Simulation summary

formula & functional & result \\
\hline
O/V(1 ML)/Tc/V(110) system & PET-MAD (a learned potential) & oxygen adsorption energy (θ = 1/4 ML) -6.17 eV; incremental adsorption energy of O from 1/4 to 1/2 ML coverage -5.66 eV; O adsorption energy (θ = 1/2 → 1 ML) -4.78 eV; wavenumber of the perpendicular mode of adsorbed O at 1/4 ML 523 cm-1 \\
O on Be/Co/Be(0001) (ε = +6.5%) & PET-MAD (a learned potential) & oxygen adsorption energy (θ = 1/4 ML) -5.57 eV; incremental adsorption energy of O from 1/4 to 1/2 ML coverage -5.59 eV; O adsorption energy (θ = 1/2 → 1 ML) -4.87 eV; wavenumber of the perpendicular mode of adsorbed O at 1/4 ML 476 cm-1 \\
+1.5%-strained platinum (111) surface with adsorbed O atoms & BEEF-vdW (Quantum ESPRESSO) & oxygen adsorption energy (θ = 1/4 ML) -1.19 eV; incremental adsorption energy of O from 1/4 to 1/2 ML coverage -0.719 eV; O adsorption energy (θ = 1/2 → 1 ML) 0.228 eV; adsorbate-induced work function change at 1/4 ML 0.23 eV \\
oxygen on a monolayer of Tc on Ir(111) & r²SCAN (VASP) & oxygen adsorption energy (θ = 1/4 ML) -3.71 eV; incremental adsorption energy of O from 1/4 to 1/2 ML coverage -3.47 eV; O adsorption energy (θ = 1/2 → 1 ML) -3.09 eV; adsorbate-induced work function change at 1/4 ML 0.21 eV; wavenumber of the perpendicular mode of adsorbed O at 1/4 ML 512 cm-1 \\
O* on Cu(111) & BEEF-vdW (VASP, free layers: 2, k points: 12, layers: 5) & oxygen adsorption energy (θ = 1/4 ML) -1.55 eV; incremental adsorption energy of O from 1/4 to 1/2 ML coverage -0.127 eV; O adsorption energy (θ = 1/2 → 1 ML) 1.26 eV; adsorbate-induced work function change at 1/4 ML 1.1 eV; wavenumber of the perpendicular mode of adsorbed O at 1/4 ML 441 cm-1 \\
oxygen on a monolayer of Mg on Pd on Pt(111) at +9.5% strain & r²SCAN (VASP) & oxygen adsorption energy (θ = 1/4 ML) -4.07 eV; incremental adsorption energy of O from 1/4 to 1/2 ML coverage -3.92 eV; O adsorption energy (θ = 1/2 → 1 ML) -3.26 eV; wavenumber of the perpendicular mode of adsorbed O at 1/4 ML 360 cm-1 \\
atomic oxygen on the Cu monolayer supported on Pt(111) & PET-MAD (a learned potential) & oxygen adsorption energy (θ = 1/4 ML) -3.14 eV; incremental adsorption energy of O from 1/4 to 1/2 ML coverage -2.16 eV; O adsorption energy (θ = 1/2 → 1 ML) -0.898 eV; wavenumber of the perpendicular mode of adsorbed O at 1/4 ML 413 cm-1 \\
+4%-strained cobalt (0001) surface with adsorbed O atoms & r²SCAN (our DFT code, four layers) & oxygen adsorption energy (θ = 1/4 ML) -2.94 eV; incremental adsorption energy of O from 1/4 to 1/2 ML coverage -2.22 eV; adsorbate-induced work function change at 1/4 ML 0.50 eV; wavenumber of the perpendicular mode of adsorbed O at 1/4 ML 467 cm-1 \\
+2%-strained niobium (110) surface with adsorbed O atoms & BEEF-vdW (Quantum ESPRESSO) & oxygen adsorption energy (θ = 1/4 ML) -4.93 eV; incremental adsorption energy of O from 1/4 to 1/2 ML coverage -4.65 eV; adsorbate-induced work function change at 1/4 ML -0.09 eV; wavenumber of the perpendicular mode of adsorbed O at 1/4 ML 457 cm-1 \\
oxygen on a monolayer of Co on Ni(111) at +3.6% strain & PET-MAD (a learned potential) & oxygen adsorption energy (θ = 1/4 ML) -4.39 eV; incremental adsorption energy of O from 1/4 to 1/2 ML coverage -3.80 eV; O adsorption energy (θ = 1/2 → 1 ML) -2.92 eV; wavenumber of the perpendicular mode of adsorbed O at 1/4 ML 502 cm-1 \\
oxygen on a monolayer of Fe on Ag(111) at -4.8% strain & BEEF-vdW (Quantum ESPRESSO) & oxygen adsorption energy (θ = 1/4 ML) -3.75 eV; incremental adsorption energy of O from 1/4 to 1/2 ML coverage -3.14 eV; O adsorption energy (θ = 1/2 → 1 ML) -2.08 eV; adsorbate-induced work function change at 1/4 ML 0.40 eV; wavenumber of the perpendicular mode of adsorbed O at 1/4 ML 331 cm-1 \\
O* on the Pt(111)-supported Al monolayer with -3.5% applied strain & PET-MAD (a learned potential) & oxygen adsorption energy (θ = 1/4 ML) -5.38 eV; incremental adsorption energy of O from 1/4 to 1/2 ML coverage -5.96 eV; O adsorption energy (θ = 1/2 → 1 ML) -6.29 eV; wavenumber of the perpendicular mode of adsorbed O at 1/4 ML 484 cm-1 \\
oxygen on a monolayer of Ni on Hf(0001) at -2% strain & PET-MAD (a learned potential) & oxygen adsorption energy (θ = 1/4 ML) -5.67 eV; incremental adsorption energy of O from 1/4 to 1/2 ML coverage -4.56 eV; O adsorption energy (θ = 1/2 → 1 ML) -0.749 eV; wavenumber of the perpendicular mode of adsorbed O at 1/4 ML 356 cm-1 \\
O/Pt(1 ML)/Ag/Ti(0001) (ε = -2%) & PET-MAD (a learned potential) & oxygen adsorption energy (θ = 1/4 ML) -2.37 eV; incremental adsorption energy of O from 1/4 to 1/2 ML coverage -1.45 eV; O adsorption energy (θ = 1/2 → 1 ML) 0.0262 eV; wavenumber of the perpendicular mode of adsorbed O at 1/4 ML 388 cm-1 \\
+3%-strained vanadium (110) surface with adsorbed O atoms & PET-MAD (a learned potential) & oxygen adsorption energy (θ = 1/4 ML) -6.42 eV; incremental adsorption energy of O from 1/4 to 1/2 ML coverage -5.89 eV; O adsorption energy (θ = 1/2 → 1 ML) -4.98 eV; wavenumber of the perpendicular mode of adsorbed O at 1/4 ML 518 cm-1 \\
O* on the Pd(111)-supported Ir monolayer with -3% applied strain & PET-MAD (a learned potential) & oxygen adsorption energy (θ = 1/4 ML) -3.50 eV; incremental adsorption energy of O from 1/4 to 1/2 ML coverage -2.72 eV; O adsorption energy (θ = 1/2 → 1 ML) -0.95 eV; wavenumber of the perpendicular mode of adsorbed O at 1/4 ML 553 cm-1 \\
O* on the Pd(111)-supported Al monolayer with +1.5% applied strain & PET-MAD (a learned potential) & oxygen adsorption energy (θ = 1/4 ML) -5.26 eV; incremental adsorption energy of O from 1/4 to 1/2 ML coverage -5.90 eV; O adsorption energy (θ = 1/2 → 1 ML) -6.52 eV; wavenumber of the perpendicular mode of adsorbed O at 1/4 ML 440 cm-1 \\
O* on Mo(110) & PET-MAD (a learned potential) & oxygen adsorption energy (θ = 1/4 ML) -5.10 eV; incremental adsorption energy of O from 1/4 to 1/2 ML coverage -4.83 eV; O adsorption energy (θ = 1/2 → 1 ML) -4.21 eV; wavenumber of the perpendicular mode of adsorbed O at 1/4 ML 478 cm-1 \\
atomic oxygen on the Al monolayer supported on Ag(111) & PET-MAD (a learned potential) & oxygen adsorption energy (θ = 1/4 ML) -5.29 eV; incremental adsorption energy of O from 1/4 to 1/2 ML coverage -5.88 eV; O adsorption energy (θ = 1/2 → 1 ML) -6.70 eV; wavenumber of the perpendicular mode of adsorbed O at 1/4 ML 380 cm-1 \\
O on Mg/Pt/Mg(0001) (ε = -4.5%) & PET-MAD (a learned potential) & oxygen adsorption energy (θ = 1/4 ML) -5.43 eV; incremental adsorption energy of O from 1/4 to 1/2 ML coverage -5.28 eV; O adsorption energy (θ = 1/2 → 1 ML) -4.26 eV; wavenumber of the perpendicular mode of adsorbed O at 1/4 ML 367 cm-1 \\
-4.4%-strained beryllium (0001) surface with adsorbed O atoms & PET-MAD (a learned potential) & oxygen adsorption energy (θ = 1/4 ML) -4.23 eV; incremental adsorption energy of O from 1/4 to 1/2 ML coverage -3.64 eV; O adsorption energy (θ = 1/2 → 1 ML) -0.757 eV; wavenumber of the perpendicular mode of adsorbed O at 1/4 ML 546 cm-1 \\
+4.2%-strained nickel (111) surface with adsorbed O atoms & the mean of r²SCAN and BEEF-vdW & oxygen adsorption energy (θ = 1/4 ML) -2.55 eV; incremental adsorption energy of O from 1/4 to 1/2 ML coverage -1.78 eV; O adsorption energy (θ = 1/2 → 1 ML) -0.396 eV; wavenumber of the perpendicular mode of adsorbed O at 1/4 ML 456 cm-1; energy change on swapping the surface and subsurface layers under oxygen 0.00 eV per atom \\
-1.8%-strained technetium (0001) surface with adsorbed O atoms & r²SCAN (our DFT code, four layers) & oxygen adsorption energy (θ = 1/4 ML) -3.64 eV; incremental adsorption energy of O from 1/4 to 1/2 ML coverage -3.41 eV; O adsorption energy (θ = 1/2 → 1 ML) -2.85 eV; adsorbate-induced work function change at 1/4 ML 0.34 eV; wavenumber of the perpendicular mode of adsorbed O at 1/4 ML 541 cm-1 \\
chemisorbed O on 1 ML of Re on Pd-covered Au(111) & PET-MAD (a learned potential) & oxygen adsorption energy (θ = 1/4 ML) -5.73 eV; incremental adsorption energy of O from 1/4 to 1/2 ML coverage -5.06 eV; O adsorption energy (θ = 1/2 → 1 ML) -3.13 eV; wavenumber of the perpendicular mode of adsorbed O at 1/4 ML 379 cm-1 \\
oxygen on a monolayer of Pt on Au(111) at -3% strain & PET-MAD (a learned potential) & oxygen adsorption energy (θ = 1/4 ML) -2.22 eV; incremental adsorption energy of O from 1/4 to 1/2 ML coverage -1.42 eV; O adsorption energy (θ = 1/2 → 1 ML) -0.107 eV; wavenumber of the perpendicular mode of adsorbed O at 1/4 ML 423 cm-1 \\
O/Os(1 ML)/Ag/Au(111) (ε = +1.5%) & the mean of r²SCAN and BEEF-vdW & oxygen adsorption energy (θ = 1/4 ML) -4.37 eV; incremental adsorption energy of O from 1/4 to 1/2 ML coverage -3.50 eV; O adsorption energy (θ = 1/2 → 1 ML) -1.96 eV; wavenumber of the perpendicular mode of adsorbed O at 1/4 ML 321 cm-1; energy change on swapping the surface and subsurface layers under oxygen 1.2 eV per atom \\
oxygen adsorbed on a Cu bilayer on V(110) at a strain of +4% & PET-MAD (a learned potential) & oxygen adsorption energy (θ = 1/4 ML) -3.30 eV; incremental adsorption energy of O from 1/4 to 1/2 ML coverage -2.44 eV; O adsorption energy (θ = 1/2 → 1 ML) -0.553 eV; wavenumber of the perpendicular mode of adsorbed O at 1/4 ML 224 cm-1 \\
atomic oxygen on the Nb monolayer supported on Mo(110) & PET-MAD (a learned potential) & oxygen adsorption energy (θ = 1/4 ML) -5.61 eV; incremental adsorption energy of O from 1/4 to 1/2 ML coverage -5.26 eV; O adsorption energy (θ = 1/2 → 1 ML) -4.70 eV; wavenumber of the perpendicular mode of adsorbed O at 1/4 ML 497 cm-1 \\
oxygen on Ir(111) at +2% strain & BEEF-vdW (VASP) & oxygen adsorption energy (θ = 1/4 ML) -1.45 eV; incremental adsorption energy of O from 1/4 to 1/2 ML coverage -1.28 eV; O adsorption energy (θ = 1/2 → 1 ML) -0.548 eV; adsorbate-induced work function change at 1/4 ML 0.44 eV \\
+1.5%-strained palladium (111) surface with adsorbed O atoms & BEEF-vdW (VASP) & oxygen adsorption energy (θ = 1/4 ML) -1.19 eV; adsorbate-induced work function change at 1/4 ML 0.63 eV \\
-2%-strained hafnium (0001) surface with adsorbed O atoms & the mean of r²SCAN and BEEF-vdW & oxygen adsorption energy (θ = 1/4 ML) -6.16 eV; adsorbate-induced work function change at 1/4 ML -0.27 eV; wavenumber of the perpendicular mode of adsorbed O at 1/4 ML 437 cm-1; energy change on swapping the surface and subsurface layers under oxygen 0.00 eV per atom \\
oxygen on a monolayer of Ti on Au(111) & the mean of r²SCAN and BEEF-vdW & oxygen adsorption energy (θ = 1/4 ML) -6.32 eV; adsorbate-induced work function change at 1/4 ML 0.14 eV; energy change on swapping the surface and subsurface layers under oxygen 2.1 eV per atom \\